DFT results

Compound, Symmetry, System, Method, Remark, Spin magnetic moment in the -1 charge state [μB]
rhombohedral LaAlO3, R-3c, Hf on Al's site next to Hf on Al's site, HSE06, the host may rearrange around Hf_Al–Hf_Al(-1), 1